Task: estimate the rev-vdW-DF2 result for Al(acac)Cl adsorbed on Al-terminated RuAl(100) (acac: acetylacetonate) (remark: this method missed its lab check).
Answer: formation energy (against Al(s), CH4(g), H2O(g), HCl(g) and H2(g)) 0.10 eV